Calculated properties

1. Nb₁₂ZnAl₃ (Pmmm): DFT (r2SCAN) states at the Fermi level 1.27 per eV per atom
2. C₁₁H₁₆O₅ (P1̄): r2SCAN+SOC r2SCAN gap with the coupling 3.89 eV